crystal & symmetry & case & functional & remark & result \\
\hline
4H-SiC & - & Ti$_{\mathrm{i}}$, 4H polytype, charge 0, spin 1, about Cs symmetry, nucleus: Ti with 6 C at 2.13 to 2.36 Å and 6 Si at 2.20 to 2.46 Å, part of the defect and with the most spin & hybrid DFT (HSE06) & transition-metal guests' couplings missed their lab check; the ground state is unsure; much of the isotropic part may be the PAW potential's error; the orbital term is left out, and may be large & isotropic ⁴⁷Ti hyperfine coupling a 18.4 MHz \\
zinc-blende SiGe & F-43m & Ir on Si's site, an ordered alloy, charge +1, atom: Si with 4 Ge at 2.40 to 2.42 Å, 3.9 Å from the defect & PBEsol ΔSCF on r2SCAN geometries & such values missed their lab check; one k-point can split like atoms by about 0.3 eV; the frozen core may make Si's shifts 10 to 20% too large & core-level Si 2p binding-energy shift (relative to the perfect crystal) 0.16 eV \\
the gas-phase ion-pair formation e⁻ + InMe3(NH3) → InMe3⁻ + NH3⁺ + e⁻ & - & - & r2SCAN-D4//ωB97X-D3(BJ) & not checked against measurements & thermochemical threshold energy at 0 K 10.24 eV \\
non-crystalline In-Ga oxide of metal composition In:Ga = 2:1 & - & O atom (neighbours Ga at 1.95 Å (which has 4 O), In at 2.11 Å (5 O), In at 2.21 Å (5 O), In at 2.35 Å (6 O); 2.15 Å from the defect) at an O vacancy (charge +1; the missing O was bonded to 4 In; nearest metals In at 2.1 Å, In at 2.2 Å, In at 2.4 Å, In at 2.5 Å and Ga at 3.4 Å) & HSE06 on r2SCAN geometries & a learned potential made the glass; it may ionize in a larger cell; this form is never the stable one in HSE06 & net s spin on the atom (in its PAW sphere) 0.009 electrons; net p spin on the atom (in its PAW sphere) 0.028 electrons \\
extra Ga atom in amorphous sp²-bonded BN & - & q = +1, cell-to-cell mean & r2SCAN+rVV10 on r2SCAN geometries & not checked against measurements; the glass is a bond-switching model; may be too low, as a lower state was found & barrier to migrate 10 Å from its lowest site 3.09 eV \\
reaction HMe-amd* → Me-amd* + H* on Al-terminated θ-CuAl2(001) & - & HMe-amd: N,N'-dimethylacetamidine, Me-amd: N,N'-dimethylacetamidinate & rev-vdW-DF2 & this method missed its lab check & activation barrier from the adsorbed reactant 1.00 eV; energy of the transition state relative to the gas-phase reactant -1.12 eV \\
bare W(110) surface & - & reaction [C7H18NSi]* + Hf(NMe2)4 → NMe2* + [C7H18NSi]Hf(NMe2)3* (Hf(NMe2)4 = tetrakis(dimethylamido)hafnium) at a full inhibitor layer of (diethylamino)trimethylsilane (bound by SiMe3(NEt2) → SiC7H18N* + ½ H2; 2.0 per nm²), simulation cell cross-section 1.48 nm² & r2SCAN+rVV10 & an unconfirmed saddle & reacting Hf-N distance at the transition state (shorter of two) 2.55 Å; reacting Hf-N distance at the transition state (longer of two) 2.79 Å; reacting N-W distance at the transition state 2.52 Å \\
Cu$_{3}$Al & #59 & V$_{\mathrm{Cu}}$, a < b setting & DFT (PBEsol) & the same calculation in r2SCAN missed its lab check on diffusion in compounds & migration barrier (along a) 0.90 eV; activation energy of diffusion, formation plus migration (along a, stoichiometric crystal at 300 °C) 1.92 eV; migration barrier (along b) 0.85 eV; activation energy of diffusion, formation plus migration (along b, stoichiometric crystal at 300 °C) 1.88 eV; migration barrier counted from the lowest metastable state on its path (along b) 0.81 eV; migration barrier (along c) 0.97 eV \\
CrOBr → CrBr + O (gas phase) & - & - & B2GP-PLYP-D3(BJ)//ωB97X-D3(BJ) & not checked against measurements; spin-contaminated & bond dissociation energy at 0 K 4.45 eV \\
amorphous Al$_{2}$O$_{3}$/amorphous In$_{3}$GaZn$_{2}$O$_{8}$ heterostructure & - & mean line of the regular O atoms inside the amorphous Al2O3 in a stack & HSE06 ΔSCF & one small model of the interface; includes this model's interface dipole & core-level O 1s binding-energy shift (relative to the mean line inside the amorphous In3GaZn2O8) 0.91 eV \\
amorphous InGaZnO$_{4}$ quenched at 270 K/ps & - & O atom (bonded to 1 In, 1 Ga and 1 Zn; 2.80 Å from the defect) at interstitial H (charge -1; as H on metal; nearest metals Ga at 1.7 Å, Zn at 1.8 Å, Zn at 2.6 Å, In at 3.0 Å and Ga at 3.1 Å) & DFT (r2SCAN) & not checked against measurements; a learned potential made the glass; usually not the lowest form at this charge; without the cell's charged background, about 0.2 eV higher per unit of positive charge; with the core hole its sign may differ & initial-state O 1s binding-energy shift (relative to its element's mean in the defect-free film) -0.39 eV; initial-state O 1s binding-energy shift (relative to the same atom without the defect) -0.11 eV \\
polar orthorhombic (Pca21) HfO$_{2}$ with Y on 18.8% of the cation sites and compensating vacancies on 4.69% of the O sites & - & fully relaxed, single Hf$_{26}$Y$_{6}$O$_{61}$ SQS & DFT (PBEsol) & not checked against measurements; the polar phase is strongly distorted & computed band gap (counting any defect levels) 3.93 eV \\
the gas-phase dissociative ionization e⁻ + CCl2BrI → CClBrI + Cl⁺ + 2 e⁻ & - & - & ωB97M-V//ωB97X-D3(BJ) & - & thermochemical threshold energy at 0 K 15.89 eV \\
Σ13 (31-40)[0001] symmetric tilt grain boundary in hcp Zr & - & - & DFT (PBEsol) & not checked against measurements; the work of separation may be too high; may not be converged; may depend on the cell's size; the boundary is a wide layer & work of separation 3.48 J/m² \\
HfZrO$_{4}$ & #7 & Y$_{\mathrm{Hf}}$-H$_{\mathrm{i}}$ associate, polar orthorhombic phase, Hf and Zr in alternate (001) planes, charge -2, C1 symmetry, local vibrational mode: the highest of 3 & DFT (r2SCAN) & - & isotope shift of the harmonic wavenumber (D in place of the defect's H) -423.1 cm-1; harmonic H/D wavenumber ratio (D in place of the defect's H) 1.397 \\
diamond cubic Si & Fd-3m & interstitial Ir, charge 0, spin 1/2, about Cs symmetry, nucleus: Si with 4 Si at 2.36 to 2.37 Å, 5.95 Å from the atom with the most spin, mean of 2 alike & hybrid DFT (HSE06) & the isotropic part lacks core polarization & principal ²⁹Si hyperfine value (smallest in size) -8.48 MHz; principal ²⁹Si hyperfine value (middle in size) -8.79 MHz; principal ²⁹Si hyperfine value (largest in size) -14.6 MHz \\